Computed values

| crystal | space group | case | functional | remark | result |
|---|---|---|---|---|---|
| SnSi5C6 | P3m1 | N substituting for C (site 6 of 6), 16.7% N | PBE+D3(BJ) | doubtful: the moment doesn't fit the electron count, so bands are partly filled on this k-mesh | total spin moment ms of the cell 0.882 Bohr magnetons; largest local spin magnetic moment μ_spin 0.367 Bohr magnetons |
| GaAl₃N₄ | #111 | Pb_Ga defect, under -3% of biaxial strain in the (001) plane, 1 in 4 | LDA | - | total spin moment ms of the cell 0.969 Bohr magnetons; largest local spin magnetic moment μ_spin 0.331 Bohr magnetons |
| Mn₂Co₄TlGa | #166 | Fe_Mn defect, 1 in 8 | PBE | - | total spin moment ms of the cell 35.81 Bohr magnetons; largest local spin magnetic moment μ_spin 2.832 Bohr magnetons |
| HfSn₃O₈ | #47 | N_O defect (site 3 of 4), 1 in 16 | PBE | - | total spin moment ms of the cell 0.999 Bohr magnetons; largest local spin magnetic moment μ_spin 0.560 Bohr magnetons |
| Ge₃N₄ (germanium nitride) | #220 | C_N defect, 1 in 16 | PBE+D3 | - | total spin moment ms of the cell 1 Bohr magnetons; largest local spin magnetic moment μ_spin 0.424 Bohr magnetons |
| cubic spinel zinc thioaluminate | - | Vac_Zn× defect, 28-atom cell | LDA | doubtful | total spin moment ms of the cell 0.405 Bohr magnetons; largest local spin magnetic moment μ_spin 0.046 Bohr magnetons |
| PbSn₄SeTe₄ | #42 | Sb_Te defect (site 2 of 4), 1 in 12 | r²SCAN+rVV10 | doubtful: the moment doesn't fit the electron count, so bands are partly filled on this k-mesh | total spin moment ms of the cell 0.544 Bohr magnetons; largest local spin magnetic moment μ_spin 0.110 Bohr magnetons |
| In₂CS | #156 | Sn_In defect (4-fold site), under +1% of biaxial strain in the (0001) plane (on the ordered crystal's own axes), 5.56% Sn | PBE | doubtful | total spin moment ms of the cell 0.926 Bohr magnetons |
| IrPt₂Cu₃ | #156 | Ga_Pt defect (next to 6 Cu and 6 Pt), 25% Ga | PBE | doubtful: the k-mesh, or the interpolation on it, may be too coarse | total spin moment ms of the cell 0.733 Bohr magnetons; largest local spin magnetic moment μ_spin 0.417 Bohr magnetons |
| SrLa₂S₂Se₂ | #9 | P_S defect (site 1 of 2), 25% P | revPBE | doubtful: the moment doesn't fit the electron count, so bands are partly filled on this k-mesh | total spin moment ms of the cell 0.500 Bohr magnetons; largest local spin magnetic moment μ_spin 0.178 Bohr magnetons |
| Mg₃ZnO₄ | #11 | F_O defect (next to 3 Mg and 3 Zn), 1 in 16 | PBE | doubtful | total spin moment ms of the cell 0.101 Bohr magnetons; largest local spin magnetic moment μ_spin 0.008 Bohr magnetons |
| B20 cobalt monogermanide | - | Cu_Co defect, 12.5% Cu | PBE | doubtful | total spin moment ms of the cell 0.149 Bohr magnetons; largest local spin magnetic moment μ_spin 0.025 Bohr magnetons |
| ScTaO₄ (scandium tantalate) | #119 | N_O defect (next to 1 Sc and 2 Ta), 1 in 20 | PBE | - | total spin moment ms of the cell 0.999 Bohr magnetons; largest local spin magnetic moment μ_spin 0.476 Bohr magnetons |
| NaLuO₂ | #141 | Pb_Na defect, 1 in 8 | RPBE | - | total spin moment ms of the cell 1 Bohr magnetons; largest local spin magnetic moment μ_spin 0.101 Bohr magnetons |
| ScInN2 | P3m1 | C substituting for N (next to 3 In and 1 Sc), under +3.6% of biaxial strain in the (0001) plane, 1 in 18 | PBE | - | total spin moment ms of the cell 1 Bohr magnetons; largest local spin magnetic moment μ_spin 0.423 Bohr magnetons |
| InAl₂P₃ | #119 | Cd_In defect, 1 in 5 | PBE+D3(BJ) | doubtful | total spin moment ms of the cell 0.034 Bohr magnetons; largest local spin magnetic moment μ_spin 0.002 Bohr magnetons |